| Compound | Space group | Case | Functional | Remark | Result |
|---|---|---|---|---|---|
| cubic-derived (Fm-3m) HfO2 (110) film with 8 layers of metal ions and vacuum on both sides | - | H2O coverage of 2 per 36 Å² on each side | r2SCAN+rVV10 | not checked against measurements | bulk energy of the parent phase with respect to monoclinic P21/c bulk 203.1 meV per cation |
| electron-attachment-induced cleavage of vapor-phase AlCl3(OH2) into neutral AlCl2(OH2) and the atomic chlorine anion | - | - | ωB97M-V//ωB97X-D3(BJ) | not checked against measurements | 0 K thermochemical limit for the reaction 1.75 eV |
| gaseous AlMe(NEt2) | - | name: (diethylamido)(methyl)aluminium | ωB97M-V without VV10//ωB97X-D3(BJ) | not checked against measurements | orientationally averaged static electronic polarizability 16.8 Å³ |
| Zr(NEtMe)4 adsorbed on Si(100)-(2×1), with one OH and one H on each dimer, and every OH on the same side of the row | - | coverage 0.42 per nm², intact | RPBE-D3//r2SCAN+rVV10 | not checked against measurements; at best metastable, as a reacted form is lower in r2SCAN+rVV10 | Ead (negative values indicate attraction to the surface) -0.91 eV |
| SiCl4 adsorbed on graphite(0001) | - | non-dissociative adsorption, θ = 0.77 nm⁻² | rev-vdW-DF2//r2SCAN+rVV10 | not checked against measurements | Ead (negative values indicate attraction to the surface) -0.40 eV |
| a-SiO2 slab with 4.1 surface OH per nm² | - | reaction [C5H9O2]* + Hf(NMe2)4 → NMe2* + [C5H9O2]Hf(NMe2)3 (Hf(NMe2)4 = tetrakis(dimethylamido)hafnium) at a full inhibitor layer of pivalic acid (bound by tBuCOOH + OH* → C5H9O2* + H2O; 2.8 per nm²), less one molecule per cell,, 1.45 nm² periodic slab, gas held at 10 Pa | transition-state theory on r2SCAN+rVV10 | not checked against measurements; an unconfirmed saddle; one patch of a glass that a learned potential made; the slab has a lower form; with estimated vibrations | log10(ν / s⁻¹) of the reaction out of the adsorbed state at 250 °C 9.9; lg(k/s⁻¹) for the reaction starting from the adsorbed state, 250 °C -1.5 |
| 4H-carborundum | - | Mo at the C position, 4H structure, neutral defect, molybdenum relaxed away from the hexagonal carbon site, resembling an interstitial-vacancy complex | HSE06 hybrid DFT | from a small supercell, whose images affect the defect strongly | d(Mo–Si) for the 4th closest Si atom among the neighbours of Mo and of its initial site 2.68 Å; k_stretch(Mo–Si) for the 4th closest Si to Mo among those adjacent to it or to its initial site 0.9 eV/Å² |
| clean amorphous InGaZnO4 surface | - | intact adsorbed MeOH, adsorption density 0.86 nm⁻² | r2SCAN on r2SCAN+rVV10 geometries | one small patch, and a learned potential made the glass | vacuum level (VL) shift due to the adsorbate, referenced to the adsorbate-free surface -0.68 eV |
| gaseous RuF6 | - | name: ruthenium hexafluoride | ωB97M-V without VV10//ωB97X-D3(BJ) | not checked against measurements | orientationally averaged static electronic polarizability 8.02 Å³ |
| beta-trisilicon tetranitride | - | H interstitial adjacent to Al at the Si position, charge -1, spin 1/2, about Cs symmetry, nucleus: Si with 4 N at 1.70 to 1.75 Å, 3.0 Å from the atom with the most spin, mean of 2 alike | HSE06 hybrid DFT | this charge is never the stable one; the isotropic part lacks core polarization | weakest principal silicon-29 hyperfine coupling 0.00 MHz; middle principal silicon-29 HFC value by magnitude 1.75 MHz; ²⁹Si HF tensor principal value Aii (largest in magnitude) 2.04 MHz |
| zinc(II) oxide (ZnO) | P6_3mc, #186 | slip by 1/3[1-100] on (0001), glide set, 3% compressive strain normal to the slip plane, including the work done against the constant normal stress | r2SCAN meta-GGA | not checked against measurements | unstable SFE with out-of-plane relaxation only 1193 mJ/m²; normalised shear displacement at the peak of the γ-line, out-of-plane relaxation only 0.5; ideal shear strength (atoms relaxed only normal to the slip plane) 20.78 GPa; generalized stacking fault energy (GSFE) at the end of the slip path, relaxed only normal to the fault plane 87.8 mJ/m² |
| isolated neutral Co–Bi atom pair | - | collision: head-on, energy: CM frame, electronic state: lowest found | scalar-relativistic PBE0 | not checked against measurements; lacks spin-orbit coupling, which matters here | r_min at 1 eV 1.966 Å; r_min at 3 eV 1.853 Å; r_min at 10 eV 1.657 Å; r_min at 30 eV 1.426 Å; r_min at 100 eV 1.150 Å; r_min at 300 eV 0.905 Å |
| reaction Ir(acac)(CO)2(g) → Ir(s) + 2 CH2CO(g) + 1/2 C2H2(g) + 2 CO(g) + H2(g) | - | acac: acetylacetonate | RPBE//rev-vdW-DF2 | this method missed its lab check, putting depositions too far uphill | ΔE_elec of reaction 5.23 eV; reaction free energy at 200 °C with each gas at 1 bar 1.38 eV; reaction free energy at 300 °C with each gas at 1 bar 0.70 eV; reaction free energy at 400 °C with each gas at 1 bar 0.01 eV |
| OH-terminated α-Al2O3(0001) with a bridging-OH coverage of 15.3 per nm² | - | reaction O-H* + Zr(NEtMe)4 → O-Zr(NEtMe)3* + HNEtMe (first ligand exchange), A = 1.37 nm² per surface cell | transition-state theory on r2SCAN+rVV10 | this method missed its lab check on barriers | log10 of the surface reaction rate constant in s⁻¹, starting from the adsorbed state, at 100 °C 7.2; log10 of the surface reaction rate constant in s⁻¹, starting from the adsorbed state, at 200 °C 8.3; log10 of the surface reaction rate constant in s⁻¹, starting from the adsorbed state, at 300 °C 9.0; log10 of the surface reaction rate constant in s⁻¹, starting from the adsorbed state, at 400 °C 9.6 |
| isolated neutral Sn–Ba atom pair | - | lowest-lying state found, measured from the free-atom dissociation limit | scalar-relativistic Hartree-Fock | not checked against measurements | E_int at R = 2.4 Å 2.734 eV; E_int at R = 2.6 Å 0.797 eV; E_int at R = 2.8 Å -0.382 eV |
| MoOCl⁻ + O dissociation channel of electron attachment to an isolated MoO2Cl molecule | - | - | r2SCAN-D4//ωB97X-D3(BJ) | not checked against measurements; a ground state's spin is unsure | 0 K thermochemical limit for the reaction 5.20 eV |